Simulation summary

- ferroelectric NaNO$_{2}$, +4.5% [001]/[100] shear strain: HSE06@PBE calculated band gap E$_{g}$ 4.4 eV; vs experimental value: unstrained NaNO2 (Imm2): optical gap = 3.14 eV (293 K)
- cubic KGeI$_{3}$: B3LYP calculated band gap E$_{g}$ 1.3 eV